Simulation summary

| compound | space group | system | functional | remark | result |
|---|---|---|---|---|---|
| wurtzite zinc selenide | - | +1.6% [0001] uniaxial strain | Stillinger-Weber (force field) | - | ΔE vs. the undeformed cell 1.457 meV atom⁻¹; σ_uniaxial (tensile > 0) 1.311 GPa |
| carbon | - | 2D form, both in-plane lattice constants changed by +3% | GGA-PBE | - | ΔE vs. the undeformed cell 56.76 meV atom⁻¹; mean in-plane stress (σ_xx + σ_yy)/2 (negative in compression) 10.73 N/m |
| ordered In0.75Al0.25P | R3m | (0001) in-plane biaxial strain of +2% | PET-OMAD-S (machine-learned potential) | - | ΔE vs. the undeformed cell 8.192 meV atom⁻¹; mean in-plane normal stress in the tension-positive convention 2.651 GPa |
| gray selenium (Se) | - | (0001)-plane biaxial strain: -3.6%, cell clamped out of plane | LDA | - | ΔE vs. the undeformed cell 18.07 meV atom⁻¹; mean in-plane normal stress in the tension-positive convention -3.425 GPa |
| MoNb7N8 | Pmm2 | (010) in-plane biaxial strain of +2.4% | MACE-MPA-0 (machine-learned potential) | - | ΔE vs. the undeformed cell 17.77 meV atom⁻¹; mean in-plane normal stress in the tension-positive convention 10.92 GPa |
| ordered Ge0.9Si0.1 | I-4m2 | (001) in-plane biaxial strain of +1.2% | PET-OMat-S (machine-learned potential) | - | ΔE vs. the undeformed cell 2.287 meV atom⁻¹; mean in-plane normal stress in the tension-positive convention 1.275 GPa |
| GeSi3 | P3m1 | +2% biaxial strain in the (10-10) plane | Tersoff (force field) | - | ΔE vs. the undeformed cell 9.443 meV atom⁻¹; mean in-plane normal stress in the tension-positive convention 3.569 GPa |
| ordered Mg0.5Zn0.5O | P-4m2 | (001) in-plane biaxial strain of -1% | GGA-PBE | - | ΔE vs. the undeformed cell 0.854 meV atom⁻¹; mean in-plane normal stress in the tension-positive convention -1.052 GPa |
| GaSb3SeTe5 | Imm2 | -1% [010] uniaxial strain | GGA-PBEsol | - | ΔE vs. the undeformed cell 1.363 meV atom⁻¹; σ_uniaxial (tensile > 0) -1.433 GPa |
| hcp technetium | P6_3/mmc | uniaxial ε_[1-100] = +2.4%, ε_⊥ = 0 | GGA-PBE | doubtful | ΔE vs. the undeformed cell 12.55 meV atom⁻¹ |
| Tl2SiF6 | Fm-3m | -1% biaxial strain in the (111) plane | GGA-PBEsol | - | ΔE vs. the undeformed cell 0.351 meV atom⁻¹; mean in-plane normal stress in the tension-positive convention -0.277 GPa |
| CaSe2 | I4/mmm | +2% [001] uniaxial strain | PBEsol+D3 | - | ΔE vs. the undeformed cell 1.496 meV atom⁻¹; σ_uniaxial (tensile > 0) 0.962 GPa |
| marcasite-type ruthenium ditelluride | - | +3.6% [100] uniaxial strain | TPSS | - | ΔE vs. the undeformed cell 11.57 meV atom⁻¹; σ_uniaxial (tensile > 0) 4.452 GPa |
| MnP-type nickel monosilicide | Pnma | (010)-plane biaxial strain: -3%, cell clamped out of plane | LDA | - | ΔE vs. the undeformed cell 28.06 meV atom⁻¹; mean in-plane normal stress in the tension-positive convention -14.02 GPa |
| ordered Mg0.4Zn0.6O | I-4m2 | +0.75% [001] uniaxial strain | rigid-ion Morse (force field) | - | ΔE vs. the undeformed cell 0.084 meV atom⁻¹; σ_uniaxial (tensile > 0) 0.312 GPa |
| ordered Mg2Si0.5Ge0.5 | P4/mmm | +3% [100] uniaxial strain | PET-MAD-S 1.6+D3(BJ) (machine-learned potential) | - | ΔE vs. the undeformed cell 6.336 meV atom⁻¹; σ_uniaxial (tensile > 0) 3.203 GPa |